Computed values

With r2SCAN meta-GGA, we obtain for SnZnCu2Se4 (I-42m, tetragonal) (uniaxially strained by +1.6% along [100]) a strain energy per atom of 0.793 meV per atom and a uniaxial stress (tension positive) of 0.731 GPa.

Calculations on Fe7Co (Im-3m) (-2% uniaxial strain along [110]) with MACE-MPA-0 (machine-learned potential) yield a strain energy per atom of 4.013 meV per atom and a uniaxial stress (tension positive) of -5.330 GPa.

With MACE-MPA-0 (machine-learned potential), we obtain for Sn2Al2Sr3 (Immm, orthorhombic) (+4.5% (001) biaxial strain) a strain energy per atom of 25.99 meV per atom and a ⟨σ∥⟩ (tension positive) of 2.624 GPa.

With MACE-MPA-0 (machine-learned potential), we obtain for NiPdCo2 (R-3m, rhombohedral) (-3% (0001) biaxial strain) a strain energy per atom of 30.36 meV per atom and a ⟨σ∥⟩ (tension positive) of -14.12 GPa.

Calculations on M'-type TaYO4 ((001)-plane biaxial strain: -2.25%, cell clamped out of plane) with MACE-MPA-0 (machine-learned potential) yield a strain energy per atom of 12.41 meV per atom and a ⟨σ∥⟩ (tension positive) of -7.509 GPa.

Calculations on ordered GaSb0.5As0.5 (P-4m2, tetragonal) (-1.5% (100) biaxial strain) with DFT-LDA yield a strain energy per atom of 5.094 meV per atom and a ⟨σ∥⟩ (tension positive) of -2.126 GPa.

With GGA-PBEsol, we obtain for GeSi5 (Imm2, orthorhombic) (+3% uniaxial deformation along [001], cell otherwise fixed) a strain energy per atom of 8.428 meV per atom and a uniaxial stress (tension positive) of 4.359 GPa.

With PET-OMAD-S (machine-learned potential), we obtain for an ultrathin sheet of FeSe (+2% equibiaxial in-plane strain) a strain energy per atom of 7.299 meV per atom and an average in-plane stress (tensile positive) of 1.700 N/m.

Calculations on C40 TaSi2 (P6422) (-1.5% biaxial strain in the (11-20) plane) with MACE-MPA-0 (machine-learned potential) yield a strain energy per atom of 12.50 meV per atom and a ⟨σ∥⟩ (tension positive) of -9.543 GPa.

Calculations on ordered Si0.5Ge0.5 (Cm, monoclinic) (shear strain of +1.5% between the [001] and [010] directions) with SevenNet-0 (machine-learned potential) yield a strain energy per atom of 0.437 meV per atom and a τ_shear of 0.427 GPa.

Calculations on Zn2Mg5O7 (R-3m, rhombohedral) (uniaxially strained by -2.25% along [11-20]) with rigid-ion Morse (force field) yield a strain energy per atom of 4.139 meV per atom and a uniaxial stress (tension positive) of -6.369 GPa.

With MACE-MPA-0 (machine-learned potential), we obtain for MoIrO5 (Amm2, orthorhombic) ((001)-plane biaxial strain: +4.5%, cell clamped out of plane) a strain energy per atom of 65.18 meV per atom and a ⟨σ∥⟩ (tension positive) of 15.29 GPa.